DFT results

With CCSD(T)//ωB97X-D3(BJ), we obtain for the gas-phase dissociative electron attachment e⁻ + BCl3(OMe2) → BCl2(OMe2) + Cl⁻ (remark: not checked against measurements) a 0 K thermochemical threshold energy of 1.41 eV.